1. CuBiOTe (P4/nmm, no. 129): PBEsol formation energy from the elements -0.6 eV/atom
2. BeGa2O4 (P2_1/m, no. 11): PBE a 7.838 Å, b 3.041 Å, c-axis length 7.846 Å, mass density 4.332 g/cm³, avg. NN distance rNN 1.749 Å, β (conventional cell) 119.4 °
3. Ti2Si3Ge (C2, no. 5): PBE calculated band gap 0.0 eV
4. B4P2AsSb (Pmm2): PBEsol harmonic mean of the directional hole effective masses 0.264 m_0
5. ZnSiCS, (11-20) film, about 8 Å thick (on the ordered crystal's own axes): rSCAN ionisation energy 5.0 eV
6. ScHf3N (Cmcm): PET-OMat-S (machine-learned potential) formation energy from the elements -0.7 eV/atom
7. NbWTe4 (P-6m2, no. 187): rev-vdW-DF2 average DOS within approximately ±0.4 eV of the Fermi level 0.473 states/eV per atom
8. TaMoS2Se2 (P3m1, no. 156), substitutional Cl on the S site (next to 3 Mo), 25% Cl doping, -1.5% biaxial strain in the (0001) plane: LDA (remark: doubtful: the average over energy may be far from the value at the Fermi level itself, and can even change the other way) average DOS within approximately ±0.4 eV of the Fermi level 0.531 states/eV per atom
9. Zr2InC MAX phase (P63/mmc), Sn substituting for In, 1 in 8: LDA average DOS within approximately ±0.4 eV of the Fermi level 0.312 states/eV per atom
10. C2GeSi5 (Cm, no. 8): PBE formation energy from the elements 0.4 eV/atom
11. Cu2InAl3(1 1 0) slab (Fmm2, no. 42), film 8.6 angstroms in thickness: PBE (remark: doubtful) average DOS within approximately ±0.2 eV of the Fermi level 0.353 states/eV per atom
12. Co4HfZrGe4 (Cmmm, no. 65): MACE-MPA-0 (machine-learned potential) VRH shear modulus G 67.54 GPa, E_VRH 179.4 GPa, maximum zone-centre vibrational frequency of the computational cell 323.9 cm⁻¹